DFT results

Q: What does r²SCAN give for AlAsF6 (R-3, #148)?
A: The volume is 12.3 A^3/atom.

Task: estimate the r²SCAN result for rubidium iridium silicide (RbIrSi) (P4/nmm, #129).
Answer: magnetic moment 0.00 μ_B/atom

Q: What does r2SCAN+rVV10 give for potassium hexabromopalladate(IV) (I4/m, #87)?
A: The magnetic moment is 0.00 μ_B/atom.

Task: estimate the HSE result for ScTaO3F2 (Pc, #7).
Answer: calculated energy band gap 4.44 eV